DFT results

crystal  symmetry  case  theory  remark  result  measured
Ta3Ge5As  C2  -  PET-MAD-S 1.6 (machine-learned potential)  -  average volume per atom 16.0 Å^3/atom  -
chalcopyrite SnCdAs2  -  -1% (100) biaxial strain  r2SCAN  without LO-TO splitting  maximum zone-center phonon frequency (no LO-TO splitting) 229 cm^-1  -
AsSeBr  R3m  -  rev-vdW-DF2  -  ΔHf -0.41 eV per atom  -
PtSnO4  Fdd2  -  PBEsol  -  bulk elastic modulus 90 GPa  -
MgScTi2N  P4/mmm  -  PBEsol  -  average volume per atom 15.4 Å^3/atom  -
Lu3YS8  P1  -  r2SCAN  -  average electron effective mass 0.41 m₀  -
AsPTe3  P2/m  -  PBEsol+D3  -  bulk elastic modulus 49 GPa  -
MgBaB2O5  C2  -  r2SCAN  -  calculated electronic band gap 5.03 eV  -
SbB4P3As2  R3m  at 6 GPa  LDA  -  calculated electronic band gap 0.00 eV  -
Bi3Ca2  C2/m  -  r2SCAN  -  near-Fermi-level density of states (DOS, window half-width ≈ 0.4 eV) 0.388 states/eV per atom  -
InZnAgPd  F-43m  -  HSE06  -  average volume per atom 16.8 Å^3/atom  -
chalcopyrite-type ZnSiP2  -  +0.5% (001) biaxial strain  PBEsol  -  calculated electronic band gap 1.10 eV  unstrained ZnSiP2 (I-42d): band gap 2.13 eV (77 K, pseudodirect or indirect, weak, E perpendicular to c, possibly defect-related, absorption)
Cd4GeS5  I4/mmm  -  PBEsol  -  calculated electronic band gap 0.00 eV  -
GaRhBa  P4/nmm  -  PBEsol  without LO-TO splitting  maximum zone-center phonon frequency (no LO-TO splitting) 228 cm^-1  -
ordered ZnSiP0.5As1.5  C2  +3% (001) biaxial strain  r2SCAN  -  cell parameter a 12.48 Å; lattice constant b 5.724 Å; cell parameter along the c axis 5.448 Å; crystallographic density Dx 4.250 g cm⁻³; ⟨dNN⟩ 2.359 Å; shortest center-to-vertex distance in the P coordination polyhedron 2.308 Å  -
PdCo8  I4/mmm  +3% biaxial strain in the (001) plane, other dimensions held  PBEsol+SOC  -  net magnetization 1.55 μ_B/atom  -